DFT results

Formula  Symmetry  System  Method  Nearest-neighbour Ir–Te distance, charge state 0 [angstrom]  Iridium displacement from the lattice site in the 0 charge state [angstrom]
BiSbTe3  P2/m, No. 10  Ir_Sb, atomically ordered alloy  DD-RSH-CAM  2.68  0.26